Calculated properties

Q: What does vdW-DF3-opt2 give for vulcanite CuTe [Pmmn]?
A: The magnetic moment per atom is 0.0 μB per atom.

Task: estimate the HSE06 result for Sn13O24(SO4)2 [Cmmm].
Answer: theoretical electronic band gap E_g with SOC included 2.92 eV, ρ 6.07 g/cm^3 and energy relative to the most stable decomposition products 62 meV atom⁻¹